DFT results

NdTe2Se (space group No. 63) by r²SCAN+rVV10 → average volume of neodymium atoms by Bader partitioning 19.9 Å^3, average volume of tellurium atoms by Bader partitioning 32.2 Å^3, average volume of selenium atoms by Bader partitioning 31.8 Å^3
Ba2ZrW2N6 (space group No. 166) by DFT-r2SCAN → average volume of barium atoms by Bader partitioning 26.2 Å^3, average volume of zirconium atoms by Bader partitioning 10.7 Å^3, average volume of tungsten atoms by Bader partitioning 15.1 Å^3, average volume of nitrogen atoms by Bader partitioning 17.4 Å^3
PrCo(CN)6 (space group P63/mmc) by DFT-r2SCAN → average volume of praseodymium atoms by Bader partitioning 19.4 Å^3, average volume of cobalt atoms by Bader partitioning 7.7 Å^3, average volume of carbon atoms by Bader partitioning 10.4 Å^3, average volume of nitrogen atoms by Bader partitioning 22.3 Å^3
BiSbP (space group P-1) by r²SCAN+rVV10 → average volume of bismuth atoms by Bader partitioning 31.5 Å^3, average volume of antimony atoms by Bader partitioning 30.1 Å^3, average volume of phosphorus atoms by Bader partitioning 24.5 Å^3
Ti2PS10 (space group P21212) by r²SCAN+rVV10 → average volume of titanium atoms by Bader partitioning 8.8 Å^3, average volume of phosphorus atoms by Bader partitioning 10.0 Å^3, average volume of sulfur atoms by Bader partitioning 26.1 Å^3
La2PdGa3Al4 (space group P-4m2) by DFT-r2SCAN → average volume of lanthanum atoms by Bader partitioning 23.0 Å^3, average volume of palladium atoms by Bader partitioning 26.7 Å^3, average volume of gallium atoms by Bader partitioning 26.7 Å^3, average volume of aluminum atoms by Bader partitioning 12.1 Å^3
SrCu4Al6 (space group No. 187) by DFT-r2SCAN → average volume of strontium atoms by Bader partitioning 17.9 Å^3, average volume of copper atoms by Bader partitioning 22.8 Å^3, average volume of aluminum atoms by Bader partitioning 11.1 Å^3
Ca4CdO5 (space group I4/m) by DFT-r2SCAN → average volume of calcium atoms by Bader partitioning 11.4 Å^3, average volume of cadmium atoms by Bader partitioning 15.2 Å^3, average volume of oxygen atoms by Bader partitioning 15.0 Å^3